Simulation summary

amorphous In-Ga-Zn-O (In:Ga:Zn = 1:3:6), O atom (bonded to 2 Ga and 1 Zn; 3.93 Å from the defect) at an O vacancy holding one H (charge +1; as H on metal; the missing O was bonded to 2 Ga and 1 Zn; nearest metals Ga at 1.8 Å, Zn at 2.3 Å, Ga at 2.3 Å, Zn at 3.1 Å and Ga at 3.1 Å) by LAK on r2SCAN geometries (remark: such values missed their lab check; a learned potential made the glass) => quadrupole coupling C_Q of ¹⁷O 5.30 MHz